Computed values

BaBr4Ra (space group P4/mmm, no. 123)
functional: an optimally tuned hybrid (PBE-based, with a spin-orbit correction)
calculated excess of the least direct gap over the band gap, by the optimally tuned hybrid: 0.02 eV

H4Na2Pt (space group I4/mmm, no. 139)
functional: r2SCAN
density: 4.53 g/cm³
energy above competing phases: -33 meV/atom
cohesive energy: 2.90 eV/atom

LaScS3 (space group Pnma)
functional: r2SCANh
calculated band gap: 1.1 eV

NaOH (space group P21/c)
functional: r2SCAN
shear modulus: 17 GPa
Young's modulus: 43 GPa

B2FeMgNi2 (space group P6_2, no. 171), without spin polarization
functional: r2SCAN
shear modulus: 76 GPa
Young's modulus: 204 GPa

CsNiO2 (space group C2/c, no. 15)
functional: r2SCAN
remark: the magnetic order is undecided
largest atomic moment: 0.67 μB
magnetisation: 0.13 T
lead of parallel spins over the best other order: 0.0 meV per magnetic atom

Lu2MgSe4 (space group I-4m2)
functional: r2SCAN+rVV10
bulk modulus: 65 GPa

CrCuF6 (space group R-3, no. 148), transition: Curie
functional: LDA linear response
Curie-Weiss temperature by linear response: -440 K
magnon bandwidth by linear response: 309 meV
spin-wave stiffness by linear response: 1519 meV Å²